DFT results

Compound & Space group & System & Theory & Remark & Isotropic part of the ⁴⁷Ti hyperfine tensor [MHz] & Dipolar hyperfine constant T for ⁴⁷Ti (A∥ = a_iso + 2T) [MHz] \\
\hline
rutile TiO2 & P42/mnm & Cu_{Ti} defect, charge -1, spin 1, about D2h symmetry, nucleus: Ti with 6 O at 1.92 to 2.04 Å, 3.52 Å from the atom with the most spin, mean of 4 alike & HSE06 & hardly checked against measurements for such a metal & -0.71 & -0.21 \\